Computed values

compound; symmetry; method; result
YMn4B4; P2/c; DFT-r2SCAN; "shear modulus G 122 GPa; Young's modulus E 291 GPa; Poisson's ratio (μ) 0.19; volumetric mass density 5.90 g cm⁻³; K 157 GPa; universal anisotropic index 0.45"
Au2BiSb2; No. 166; r2SCAN+rVV10; "electron occupation of the 5d subshell per gold atom 9.6; barycentre of the filled part of the Au 5d band referenced to the Fermi energy -5.02 eV; electron occupation of the 6s subshell per bismuth atom 2.0; barycentre of the filled part of the Bi 6s band referenced to the Fermi energy -11.02 eV; electron occupation of the 6p subshell per bismuth atom 3.1; barycentre of the filled part of the Bi 6p band referenced to the Fermi energy -3.28 eV"
Sr2CuO2(CO3); I4/m; r2SCAN+U; "C–O nearest-neighbor distance 1.28 Å; Cu–O nearest-neighbor distance 1.96 Å; Sr–O nearest-neighbor distance 2.50 Å"
TlAgCaF6; No. 102; r2SCAN shifted to the HSE06 gap; "static refractive index n(0) 1.58; optical dielectric constant 2.50; index of refraction at 589 nm 1.62; long-wavelength birefringence 0.013; birefringence at a wavelength of 589 nm 0.004; Abbe's number 15"